Calculated properties

Task: estimate the r2SCAN+rVV10 result for Ba4CaLa3Te8 (R-3m).
Answer: wavelength (dip in reflectance) 720 nm and reflectance (dip in reflectance) 8 %

Task: estimate the r2SCAN result for Ta2NbZn (P4/mmm).
Answer: wavelength (dip in reflectance) 460 nm and reflectance (dip in reflectance) 52 %

Q: What does r2SCAN+U give for Ra2AmWO6 (Fm-3m)?
A: The wavelength (dip in reflectance) is 650 nm and the reflectance (dip in reflectance) is 0.0 %.

Task: estimate the r2SCAN result for Ca5ScAu6 (Cmmm).
Answer: wavelength (dip in reflectance) 520 nm and reflectance (dip in reflectance) 37 %

Q: What does r2SCAN give for CaCu4Zn (F-43m)?
A: The wavelength (dip in reflectance) is 740 nm and the reflectance (dip in reflectance) is 54 %.

Task: estimate the r2SCAN result for Pa2Ru6P (Fm-3m).
Answer: wavelength (dip in reflectance) 490 nm and reflectance (dip in reflectance) 48 %

Q: What does r2SCAN give for Ca2AgAu3Ga4 (P-4m2)?
A: The wavelength (dip in reflectance) is 720 nm and the reflectance (dip in reflectance) is 65 %.

Task: estimate the r2SCAN result for SrNi4Ga8 (I4/mmm).
Answer: wavelength (dip in reflectance) 570 nm and reflectance (dip in reflectance) 49 %

Q: What does r2SCAN give for V6CrGe (Amm2)?
A: The wavelength (dip in reflectance) is 430 nm and the reflectance (dip in reflectance) is 53 %.

Q: What does r2SCAN give for ScHfZr2As4 (P2/m)?
A: The wavelength (dip in reflectance) is 650 nm and the reflectance (dip in reflectance) is 35 %.

Task: estimate the r2SCAN+rVV10 result for AgAu2GaTe4 (I-42m).
Answer: wavelength (dip in reflectance) 640 nm and reflectance (dip in reflectance) 12 %

Q: What does r2SCAN give for Sc4Ir3Ga (P4/mmm)?
A: The wavelength (dip in reflectance) is 470 nm and the reflectance (dip in reflectance) is 31 %.

Task: estimate the r2SCAN result for AcPt2Si2 (P4/nmm).
Answer: wavelength (dip in reflectance) 450 nm and reflectance (dip in reflectance) 33 %

Task: estimate the r2SCAN result for La6FeIn2 (I4/mmm).
Answer: wavelength (dip in reflectance) 400 nm and reflectance (dip in reflectance) 49 %

Task: estimate the r2SCAN result for ZrBe5 (P6/mmm).
Answer: wavelength (dip in reflectance) 500 nm and reflectance (dip in reflectance) 47 %

Task: estimate the r2SCAN result for RuAuAl2 (Cmmm).
Answer: wavelength (dip in reflectance) 480 nm and reflectance (dip in reflectance) 34 %